Simulation summary

Task: estimate the r²SCAN result for Pb3HfO8 in P2/c.
Answer: shear modulus 56 GPa and Young's modulus 149 GPa

Q: What does r²SCAN give for the (111) facet of TiTaOs₂ in No. 225?
A: The surface energy is 2.8 J/m².